Computed values

Formula	Space group	Method	Effective mass of electrons [m_0]
Sr4PSbICl	No. 10	GGA-PBEsol	0.35